First-principles data

[DFT-PBEsol] NiAs-type scandium monotelluride (P6₃/mmc): atomic volume = 25 Å³/atom
[GFN1-xTB (tight binding)] HfTi₅C₄ (P3m1): atomic volume = 13 Å³/atom
[DFT-PBEsol] Cu3Al5 (Pmmm): atomic volume = 14 Å³/atom
[DFT (LDA)] BSc₃N₄ (Imm2): atomic volume = 12 Å³/atom
[r²SCAN+rVV10] Hf₂WS₂Se₄ (P3m1), uniaxial strain ε = -1.2% along [1-100]: atomic volume = 23 Å³/atom
[r²SCAN+rVV10] Na₂Sc₂As₂O (I4/mmm): atomic volume = 20 Å³/atom
[PET-MAD-S 1.6 (machine-learned potential)] Ga₂AlB₂N₅ (R3m): atomic volume = 9 Å³/atom
[r²SCAN+rVV10] Y₂ScZn₆Al₆ (Fmmm), uniaxial strain ε = -2.4% along [001]: atomic volume = 17 Å³/atom